With DFT (LDA), we obtain for TiGaAl (I41/amd) an elastic modulus C33 of 223.8 GPa, an elastic modulus C44 of 91.91 GPa, a Poisson's ratio (Hill) of 0.220, a speed of sound (longitudinal, polycrystalline) of 6.622 km s⁻¹, a transverse acoustic velocity vT in polycrystalline form of 3.968 km s⁻¹ and a Debye characteristic temperature from elastic data of 531.2 K. With hybrid DFT (HSE06), we obtain for V2PdAgS4 (P-3m1) an average DOS within approximately ±0.2 eV of the Fermi level of 0.213 states/eV per atom. Calculations on SnPbSb2O4Cl2 (Amm2) with DFT-PBEsol yield a cell volume per atom of 18.0 Å³ per atom. With DFT (r2SCAN), we obtain for Bi_Ge in LaRh6Ge3As (P-6m2) (1 of 9 replaced) an average DOS within approximately ±0.4 eV of the Fermi level of 0.399 states/eV per atom. With DFT (r2SCAN), we obtain for P_N in Zr6N (C2/m) (1 of 4 replaced) a cell length a of 5.701 Å, a unit cell dimension b of 9.901 Å, a unit-cell edge length c of 5.292 Å, a ⟨d⟩ from the doped site to its 6 NNs of 2.481 Å and a per-atom volume change ΔV/V0 of 3.036 %. With DFT (LDA), we obtain for the (110) Sc4ZrAg surface (P4/mmm) (t_film = 9.0 Å) an average DOS within approximately ±0.2 eV of the Fermi level of 1.744 states/eV per atom. With hybrid DFT (HSE06), we obtain for a (010) thin film of ScTiGe4 (~9 Å thick, indexed on the ordered crystal's axes, outermost Sc replaced by Lu) a calculated VBM–CBM gap of 0.00 eV. Calculations on Nb5Mo4 (P-3m1) with PET-MAD-S 1.6 (machine-learned potential) (remark: without LO-TO splitting) yield a top zone-centre optical mode of 202 cm-1. With SCAN+rVV10, we obtain for a (11-20) thin film of CaCu2Al (t ≈ 10 Å, outermost Al atoms replaced with Si) an average DOS within approximately ±0.2 eV of the Fermi level of 0.433 states/eV per atom. Calculations on Se_Cl (site 2 of 3) in La4InCl5 (P-1) (1 of 20 replaced) with DFT-PBEsol yield an average DOS within approximately ±0.4 eV of the Fermi level of 0.534 states/eV per atom. Calculations on Bi_Mg in MgGa2Te4 (I-4) (1 of 5 replaced) with DFT (r2SCAN) (remark: doubtful: a missing or small moment may come from starting with too little spin, or none) yield a substitution energy of 3.15 eV. With DFT (r2SCAN), we obtain for the (110) MgRh2Si surface (Fm-3m) (t_film = 10.5 Å) (remark: doubtful) an average DOS within approximately ±0.2 eV of the Fermi level of 0.342 states/eV per atom. Calculations on double perovskite Cs2NaCeCl6 with hybrid DFT (HSE06) yield a calculated energy separation between the highest filled and lowest empty states of 4.807 eV and a max. atomic spin moment ms of 0.975 μ_B. Calculations on the (110) surface of Ga2V2O7 (C2/m) (9.7 Å film) with hybrid DFT (HSE06) yield an electron affinity χ of 4.36 eV. Calculations on SnSSe (P63mc) with rev-vdW-DF2 yield an electron band mass of 0.31 m_e. Calculations on neutral V_Sc (8-fold site) in MgSc4PtCu2 (R-3m) (32-atom supercell, elemental reference states) with r2SCAN-L (remark: doubtful: it includes the strain energy of another functional's geometry) yield a defect formation energy of 1.65 eV. Calculations on La5GaSe4 (I4/m) with DFT (r2SCAN) yield an average DOS within approximately ±0.4 eV of the Fermi level of 0.453 states/eV per atom. Calculations on a (100) slab of Ag2GeO3 (silver metagermanate) (Cmc21) (t_film = 14.5 Å) with DFT-PBEsol yield a surface energy σ of 0.23 J/m^2. Calculations on Ag substituting for Au (next to 12 Au) in RhAu7 (Fm-3m) (1 in 28) with r2SCAN+D3(BJ)-ATM+SOC yield a substitution energy of -0.31 eV. With vdW-DF3-opt2, we obtain for Se_Te (8-fold site) in Y7Co2Te2 (Imm2) (1 of 6 replaced) an average DOS within approximately ±0.4 eV of the Fermi level of 0.923 states/eV per atom. With DFT-PBEsol, we obtain for Hf2TaSi2 (P4/mbm) (remark: without LO-TO splitting) a top zone-centre optical mode of 454 cm-1. Calculations on the (110) surface of MgRuNiAl (F-43m) (12.6 Å film) with DFT (r2SCAN) (remark: doubtful) yield an average DOS within approximately ±0.2 eV of the Fermi level of 0.591 states/eV per atom. Calculations on Sr2RhGa (R3m) with hybrid DFT (HSE06) yield a calculated VBM–CBM gap of 0.00 eV. With MACE-MPA-0 (machine-learned potential), we obtain for a neutral Ge vacancy (next to 2 Ge and 2 Si) in Ge2Si3 (I-4m2) (50-atom cell, Si-rich) a defect formation energy of 2.15 eV. With r2SCAN+D3(BJ), we obtain for a nanosheet of NbMoS4 (Cm) (layer count 2) an electron work function of 6.21 eV. With v2-sregTM, we obtain for Mg2WMoO6 (R3) an average DOS within approximately ±0.4 eV of the Fermi level of 0.309 states/eV per atom, a spin polarization near the Fermi level of -79.34 % and a max. atomic spin moment ms of 2.065 μ_B. With DFT (r2SCAN), we obtain for the (10-10) LaRuZn surface (P-62m) (t_film = 6.0 Å) an average nearest-neighbor distance of 2.563 Å, a slab thickness d between the centres of the outermost atoms of 5.021 Å and a smallest interatomic separation of 2.494 Å. With PET-OMat-S (machine-learned potential), we obtain for CrMn2Ni (Fm-3m) a Voigt–Reuss–Hill shear modulus of 47.97 GPa, a polycrystalline Young's modulus (Hill) of 128.9 GPa, an elastic modulus C11 of 159.1 GPa, an elastic modulus C12 of 126.3 GPa, an elastic modulus C44 of 94.62 GPa and a Poisson's ratio (Hill) of 0.344. Calculations on a neutral Au-on-Cu antisite in Au4Cu (I4/mmm) (25-atom cell, Au-rich) with DFT-PBEsol yield a defect formation energy of 0.20 eV. With vdW-DF2, we obtain for Ti_Mn (site 1 of 2) in Mn3Co4Si (I4/mmm) (1 of 12 replaced) an average DOS within approximately ±0.4 eV of the Fermi level of 0.600 states/eV per atom, a spin polarization near the Fermi level of 69.84 %, a net μ_spin per cell of 48.85 μ_B and a max. atomic spin moment ms of 2.936 μ_B. Calculations on Ti3Nb2C4 (C2/m) with r2SCAN+SOC (remark: doubtful: it includes the strain energy of another functional's geometry) yield an E_form of -0.92 eV/atom. Calculations on Hf2CuGe2 (C2/m) with r2SCAN+SOC yield a calculated VBM–CBM gap of 0.00 eV.